First-principles data

## Nb₂PdSn [Immm]
r2SCAN meta-GGA results
DOS at E_F with SOC: 0.72 per eV per atom

## Y7Rh2Te2 [Imm2]
r2SCAN meta-GGA results
DOS at E_F with SOC: 0.66 per eV per atom

## HfNbMnFe [F-43m]
r2SCAN meta-GGA results
DOS at E_F with SOC: 0.34 per eV per atom
E_coh (SOC): 5.07 eV per atom

## CH3NH3InI3 [Pm]
r²SCAN+rVV10 results
DOS at E_F with SOC: 0.09 per eV per atom

## RuPd₃Pt₁₂ [P4/mmm]
r2SCAN meta-GGA results
DOS at E_F with SOC: 1.49 per eV per atom

## Y₅Au₄Zn [P4/mmm]
r2SCAN meta-GGA results
DOS at E_F with SOC: 0.55 per eV per atom

## Y₂HfCo₂ [Immm]
r2SCAN meta-GGA results
DOS at E_F with SOC: 0.81 per eV per atom
E_coh (SOC): 4.76 eV per atom

## YSc₂Sn [Cmcm]
r2SCAN meta-GGA results
DOS at E_F with SOC: 0.64 per eV per atom

## Y₁₆Mg₃Ir₄Al [R3m]
r2SCAN meta-GGA results
DOS at E_F with SOC: 0.85 per eV per atom
E_coh (SOC): 4.62 eV per atom

## SmRhSn [P6̄2m]
r2SCAN meta-GGA results
DOS at E_F with SOC: 0.79 per eV per atom

## Hf₂ZrTiN [P4/mmm]
r2SCAN meta-GGA results
DOS at E_F with SOC: 0.56 per eV per atom
E_coh (SOC): 6.19 eV per atom

## Cu3Te2 [P21/m]
r2SCAN meta-GGA results
DOS at E_F with SOC: 0.36 per eV per atom